Computed values

Task: estimate the r²SCAN result for O at the asymmetric 60° grain boundary (-9 3 4)/(-5 -1 20) in C11b MoSi2 (lowest arrangement found, 3.32 solute atoms per nm²) (remark: not checked against measurements; the solute changed the boundary's structure; a lower structure may exist).
Answer: average segregation energy per impurity atom with respect to its preferred site in bulk MoSi2 (negative = favourable) -3.57 eV